Calculated properties

r²SCAN predicts that the Al-N pair (Al_Ga–N_O) in monoclinic indium gallium zinc oxide (InGaZnO4) (P2/m, #10) (no cation disorder, lowest-energy defect geometry at each charge) (remark: the pair may not be bound; not checked against measurements) has a relaxation volume (charge -1, Fermi level at the valence band top) of -2.3 Å³, a relaxation volume (charge -1, Fermi level at the conduction band bottom) of -5.4 Å³, a slope of the formation energy with tensile biaxial strain in the (001) plane (charge -1, Fermi level at the valence band top) of -9 meV/% and a slope of the formation energy with tensile strain under uniaxial stress along [100] (charge -1, Fermi level at the valence band top) of 10 meV/%.

harmonic transition-state theory on r²SCAN+rVV10//rev-vdW-DF2 gives the reaction cyclo[CCH(O)CHCHCHCH]* → CHCHCHCHCCHO* on Ir(211) (remark: the same calculation in rev-vdW-DF2 missed its lab check on barriers) a log10 of the forward rate constant in s⁻¹ (200 °C) of 6.9, a log10 of the forward rate constant in s⁻¹ (300 °C) of 8.2, a log10 of the forward rate constant in s⁻¹ (400 °C) of 9.1 and a log10 of the backward rate constant in s⁻¹ (300 °C) of -1.7.

r²SCAN+rVV10 predicts that polar orthorhombic HfO2 (space group 29) with cation-site Gd at 6.25% and compensating O vacancies on 1.56% of the O sublattice ((111) growth plane, 0% biaxial strain, disorder represented by a single quasi-random Hf30Gd2O63 supercell) has an effective coordination number of Gd of 6.4, a mean bond length of Gd of 2.291 Å, an effective coordination number of Hf of 6.7, a mean bond length of Hf of 2.129 Å, an effective coordination number of O of 3.4 and a mean bond length of O of 2.134 Å.

LDA predicts that Sc-doped wurtzite GaN with Sc on 50% of cation sites (zero pressure, one Ga24Sc24N48 SQS, single-domain state) (remark: not checked against measurements) has an elastic constant C11 of 270 GPa, an elastic constant C12 of 160 GPa, an elastic constant C13 of 136 GPa, an elastic constant C33 of 138 GPa and an elastic constant C44 of 83 GPa.

ωB97M-V//PBE0-D3(BJ) predicts that the gas-phase reaction Zr(NEt2)4 + HF → ZrF(NEt2)3 + HNEt2 (remark: not checked against measurements; the reactants first form a complex; the barrier from the reactants' complex may be much higher) has an activation enthalpy at 298 K (one step, from separated reactants) of -42.6 kJ/mol, a Gibbs energy of activation at 298 K and 1 bar (one step, from separated reactants) of 4 kJ/mol, a Gibbs energy of activation at 500 K and 1 bar (one step, from separated reactants) of 37 kJ/mol and a Gibbs energy of activation at 700 K and 1 bar (one step, from separated reactants) of 70 kJ/mol.

harmonic transition-state theory on RPBE//rev-vdW-DF2 gives SiHCl2(ads) → SiCl2(ads) + H(ads) on the Ru(0001) surface a log10 of the forward rate constant in s⁻¹ (200 °C) of 13.0, a log10 of the forward rate constant in s⁻¹ (300 °C) of 13.0, a log10 of the forward rate constant in s⁻¹ (400 °C) of 13.0 and a log10 of the backward rate constant in s⁻¹ (300 °C, per site at unit coverages) of 11.9.

r²SCAN+rVV10 gives 6.25 cat.% La-doped monoclinic (P21/c) HfO2 with charge-compensating vacancies on 1.56% of the oxygen sites and the dopants filling consecutive cation planes perpendicular to the c axis of the polar phase (fully relaxed Hf30La2O63 supercell) (remark: not checked against measurements) a theoretical band gap (counting any defect levels) of 3.93 eV.

transition-state theory on ωB97M-V//r²SCAN+rVV10 gives (benzene)(1,3-cyclohexadiene)ruthenium adsorbed on amorphous SiO2 with 4.1×10¹⁴ OH/cm² (simulation cell cross-section 1.45 nm²) (remark: not checked against measurements; one patch of a glass that a learned potential made; the slab has a lower form) a Arrhenius activation energy of molecular desorption (250 °C) of 1.03 eV, a log10 of the rate constant of molecular desorption in s⁻¹ (150 °C) of 5.6, a log10 of the rate constant of molecular desorption in s⁻¹ (250 °C) of 8.0, a log10 of the rate constant of molecular desorption in s⁻¹ (350 °C) of 9.6 and a log10 of the rate constant of molecular desorption in s⁻¹ (450 °C) of 10.7.

scalar-relativistic LDA gives an isolated pair of neutral N and Ti atoms (lowest electronic state found, relative to the separate atoms) (remark: not checked against measurements) an interaction energy (0.1 Å apart) of 11190.7 eV, an interaction energy (0.125 Å apart) of 7838.0 eV, an interaction energy (0.15 Å apart) of 5757.2 eV, an interaction energy (0.2 Å apart) of 3358.0 eV, an interaction energy (0.25 Å apart) of 2092.4 eV and an interaction energy (0.3 Å apart) of 1378.9 eV.

RPBE//rev-vdW-DF2 predicts that the reaction Zn(C2H5)* → Zn* + C2H5* on Rh(111) (remark: this method puts whole depositions too far uphill) has a reaction energy (each species adsorbed separately) of 0.35 eV.

rev-vdW-DF2//r²SCAN+rVV10 predicts that SiH4 adsorbed on Si(100)-(2×1), with one OH and one H on each dimer, and every OH on the same side of the row (coverage 0.85 per nm², intact) (remark: not checked against measurements) has an adsorption energy (negative if bound) of -0.25 eV.

r²SCAN predicts that the N-N pair (N_i–N_i) in monoclinic hafnium(IV) oxide (P21/c, #14) (charge state +2, at the O site coordinated by 3 Hf at 2.04–2.14 Å) has a Bader charge of O (one atom 2.8 Å from the defect's centre) of -1.36 e, a Bader charge of O (mean over 2 atoms 2.9 Å from the defect's centre, the lower in value of 2 sorts there) of -1.35 e, a Bader charge of O (one atom 2.9 Å from the defect's centre, the higher in value of 2 sorts there) of -1.27 e, a Bader charge of Hf (one atom 3.2 Å from the defect's centre) of 2.65 e, a Bader charge of O (one atom 3.2 Å from the defect's centre) of -1.28 e and a Bader charge of O (one atom 3.6 Å from the defect's centre) of -1.35 e.

LC-ωPBE-D3(BJ)/SMD//B3LYP-D4 predicts that the aqueous reaction NH3 + Al(OH)2(OAl(OH)2(H2O))(H2O) → Al(OH)2(NH2)(H2O) + Al(OH)3(H2O) (undissociated molecules at 1 mol/L in pure water, no explicit solvent) (remark: checked against only a few measurements) has a Gibbs energy of reaction at 25 °C of 10.1 kJ/mol.

r²SCAN+rVV10 predicts that a free-standing (101) slab of polar orthorhombic (Pca21) ZrO2 with 12 cation layers (polar direction c, 37 Å² surface cell with 1 F⁻ attached to the positive face and 1 O exchanged for F on the negative face) (remark: not checked against measurements) has a mean bond length of F bound to 2 cations (at the polarization's positive face) of 2.25 Å, a mean Bader charge of F bound to 2 cations (at the polarization's positive face) of -0.78 e, a mean bond length of O bound to 2 cations (at the polarization's positive face) of 2.03 Å, a mean Bader charge of O bound to 2 cations (at the polarization's positive face) of -1.27 e, a mean bond length of O bound to 3 cations (at the polarization's positive face) of 2.17 Å and a mean Bader charge of O bound to 3 cations (at the polarization's positive face) of -1.32 e.

PBE0-D3(BJ)//ωB97X-D3(BJ) gives the gas-phase dissociative ionization e⁻ + ZnMe(nBu) → ZnMe + nBu⁺ (rearranged) + 2 e⁻ (remark: not checked against measurements) a thermochemical threshold energy at 0 K of 9.83 eV.

GGA-PBEsol predicts that polar orthorhombic (Pca2_1) HfO2, Y on 3.12% of cation sites, Gd on 3.12% of cation sites, compensating O vacancies on 1.56% of O sites (cell and ions relaxed to zero stress, single Hf30YGdO63 SQS cell) (remark: not checked against measurements) has a lattice constant a of 5.244 Å, a lattice constant b of 5.034 Å and a lattice constant c of 5.072 Å.

harmonic transition-state theory on RPBE//rev-vdW-DF2 gives the surface reaction Mo(NH)Br3(ads) → MoNBr3(ads) + H(ads) on the Mo/N-terminated (001) plane of β-Mo2N a log10 of the backward rate constant in s⁻¹ (300 °C, per site at unit coverages) of 3.0.

transition-state theory on rev-vdW-DF2//r²SCAN+rVV10 (no better than guessing on published processes) gives the initial uptake of bis(ethylcyclopentadienyl)ruthenium after the inhibitor (dimethylamino)trimethylsilane (100 Pa; a layer with a one-molecule gap in each cell wherever it stays, which leaves SiOCH with none) on bare Mo(110) versus methylated amorphous SiO2 (SiOCH model) with 2.8 Si-CH3 per nm² and 1.4 OH per nm² (precursor supplied at 10 Pa) (remark: this method missed its lab check on sticking probabilities; first steps on ideal surfaces, not a film's selectivity; one patch of a glass that a learned potential made; the limits are for a further step that takes 1 s or no time; the slab may have a lower form; this approach missed its lab check on selectivity; uptake on Mo(110) may be too high; uptake on SiOCH may be too high) a lower limit of log10 of the uptake rate on Mo(110) over that on SiOCH (150 °C) of 19.1 and a upper limit of log10 of the uptake rate on Mo(110) over that on SiOCH (150 °C) of 22.0.

r²SCAN gives SnO2 (tetragonal, P42/mnm) with 2.08% Mo occupancy of the Sn site (5.7×10²⁰ cm⁻³) (periodic dopants in charge state q = 0, undoped lattice parameters from r2SCAN, w/o SOC) (remark: the same calculation in HSE06 missed its lab check; dopant states pin the Fermi level, so the carrier count is an estimate) a theoretical change in the band gap on doping (between the host-like band edges) of 0.073 eV.

ωB97M-V//ωB97X-D3(BJ) gives gaseous PH2(iPr) (name: isopropylphosphine) (remark: not checked against measurements) an adiabatic ionization energy of 8.70 eV.

r²SCAN on r²SCAN+rVV10 geometries predicts that a Cl atom (in BCl; bonded to B) of the adsorbed product of the step O-H* + O-BCl2* → (O)2BCl* + HCl (earlier: BCl3 binds at O-H and loses Cl as HCl) on hydroxylated α-Al2O3(0001) surface with 15.3 bridging OH groups per nm² (coverage 0.73 × 10¹⁴ cm⁻²) (remark: the product may have lower forms) has a Bader charge of Cl (ground state) of -0.75 e, a Bader charge of Cl (with the core hole, counting its charge) of 0.05 e and an adsorbate's gain of Bader electrons with the core hole (which overstates the charge transfer) of 0.21.

RPBE + defect scattering theory predicts that off-center O on the Si site in orthorhombic dinickel silicide (Ni2Si) (Pnma, #62) (remark: not checked against measurements) has a residual resistivity in the dilute limit (averaged over directions) of 30.4 μΩ cm per at.%.

r²SCAN+rVV10 gives CH3F adsorbed on bare cubic TaN(100), distorted (coverage 0.65 per nm², intact) (remark: this method missed its lab check; the thin slab distorts; the surface is metastable, as it has a lower form; at best metastable, as a reacted form is lower in r2SCAN+rVV10) an adsorption energy (negative if bound) of -0.65 eV.

one-shot HSE06 on r²SCAN+rVV10 orbitals and geometries gives a substrate-free Hf0.5Zr0.5O2 film 6 cation layers thick, cut parallel to the (001) plane of the monoclinic P21/c crystal (Hf and Zr on alternating planes, each surface covered with 3 H2O per 27 Å² cell) (remark: this method missed its lab check; some molecules are loosely bound and turn easily; sensitive to the arrangement of H; the k-mesh can miss a band edge) an ionisation energy (from the bulk band edge, face with the higher vacuum level) of 6.70 eV and an ionisation energy (from the bulk band edge, face with the lower vacuum level) of 6.46 eV.